Calculations on the band of the bend of GeH bonded to Ge and two Si (4 modes per cell) at the reacting site before the step H* + H* → H2(g) (at two bonded surface atoms (Ge-H and Ge-H)) on Si(110) with a chemisorbed hydrogen overlayer (1.3 nm² supercell) with PBEsol (remark: not checked against measurements) yield an infrared band strength per cell for out-of-plane polarisation of 1.8 km/mol. Calculations on the band of the umbrella of CH3 bonded to N (4 modes per cell) at the reacting site after the step O-H* + SiMe2(NMe2)2 → O-SiMe(NMe2)2* + CH4 on amorphous SiO₂ surface with 4.1 OH groups per nm² (1.5 nm² supercell) with rev-vdW-DF2 (remark: not checked against measurements; one small patch, and a learned potential made the glass; the product may have lower forms) yield an infrared band strength per cell for out-of-plane polarisation of 0.9 km/mol.